First-principles data

Pb2FeNbO6 (space group Fm-3m) (uniaxially strained by +0.8% along [110]) was studied in PET-OMat-S (machine-learned potential) (remark: not the ground state), where its energy relative to the unstrained cell equals 0.378 meV/atom and its uniaxial stress, positive in tension equals 1.327 GPa. Ag5FCl4 (space group I4/mmm) (+1.2% biaxial strain in the (001) plane) was studied in GGA-PBEsol, where its energy relative to the unstrained cell equals 0.805 meV/atom and its mean in-plane stress, positive in tension equals 0.620 GPa. elpasolite Cs2NaYBr6 (space group Fm-3m) (+1.6% biaxial strain in the (001) plane, other dimensions held) was studied in rSCAN, where its energy relative to the unstrained cell equals 2.214 meV/atom and its mean in-plane stress, positive in tension equals 0.641 GPa. HfSnO4 (space group Pmn2_1) (uniaxially strained by +2% along [001]) was studied in PET-OMAD-S (machine-learned potential), where its energy relative to the unstrained cell equals 1.766 meV/atom and its uniaxial stress, positive in tension equals 2.506 GPa. Within r²SCAN, RbKH2I4 (space group I422) (uniaxially strained by -1.5% along [100]) is found to have an energy relative to the unstrained cell of 0.444 meV/atom and a uniaxial stress, positive in tension of -0.242 GPa. Within SevenNet-l3i5 (machine-learned potential), MoO2 (space group Pa-3) (shear strain of +1.2% between the [001] and [110] directions) is found to have an energy relative to the unstrained cell of 0.411 meV/atom and a shear stress of 0.955 GPa. hexagonal La2O2S (+4.5% equibiaxial strain in (0001)) was studied in GGA-PBEsol, where its energy relative to the unstrained cell equals 39.78 meV/atom and its mean in-plane stress, positive in tension equals 6.768 GPa. WCo3Si5 (space group I-4m2) (+1.6% biaxial strain in the (001) plane, other dimensions held) was studied in GFN1-xTB (tight binding), where its energy relative to the unstrained cell equals 8.041 meV/atom and its mean in-plane stress, positive in tension equals 5.326 GPa. pseudowollastonite-type SrSiO3 (uniaxially strained by -1.2% along [010]) was studied in GGA-PBEsol, where its energy relative to the unstrained cell equals 0.619 meV/atom and its uniaxial stress, positive in tension equals -0.966 GPa. Within MACE-MPA-0 (machine-learned potential), pyrite-type PbO2 (space group Pa-3) (+3% uniaxial strain along [001]) is found to have an energy relative to the unstrained cell of 5.429 meV/atom and a uniaxial stress, positive in tension of 4.328 GPa. Within r²SCAN, K2HgSiTe4 (space group I-42m) (+1.5% uniaxial strain along [001], other dimensions held) is found to have an energy relative to the unstrained cell of 1.223 meV/atom and a uniaxial stress, positive in tension of 0.805 GPa. 4H-SiC (space group P63mc) (+3% shear strain between [1-100] and [11-20]) was studied in MACE-MPA-0 (machine-learned potential), where its energy relative to the unstrained cell equals 4.719 meV/atom and its shear stress equals 4.774 GPa. Within MACE-MPA-0 (machine-learned potential), WIr3Co2 (space group C2/m) (uniaxially strained by -1.5% along [001]) is found to have an energy relative to the unstrained cell of 2.491 meV/atom and a uniaxial stress, positive in tension of -3.801 GPa. Within PET-OMat-S (machine-learned potential), Li2MgNi3H9 (space group P-3m1) (+3% biaxial strain in (0001), no Poisson relaxation) is found to have an energy relative to the unstrained cell of 8.342 meV/atom and a mean in-plane stress, positive in tension of 5.927 GPa. Within HSE, Ti2Sn (space group P6_3/mmc) (uniaxially strained by -1.5% along [11-20]) is found to have an energy relative to the unstrained cell of 2.490 meV/atom and a uniaxial stress, positive in tension of -2.919 GPa. Within r²SCAN, Na6AsPS8 (space group Pm) (+2% uniaxial strain along [001], other dimensions held) is found to have an energy relative to the unstrained cell of 1.077 meV/atom and a uniaxial stress, positive in tension of 0.695 GPa.